Compound	Case	Method	Remark	A_iso(¹³C) [MHz]	¹³C anisotropic hyperfine parameter b (A∥ = a + 2b) [MHz]	Voronoi atomic spin population ρ [electrons]
zinc-blende silicon carbide	O_{C}–V_{Si} pair, 3C polytype, charge +1, spin 3/2, about C3v symmetry, nucleus: C with 3 Si at 1.84 to 1.85 Å, with the most spin, mean of 3 alike	DD-PBE0 on HSE06 geometries	a state with opposed spins is lower; not HSE06's ground state	32.3	21.1	0.752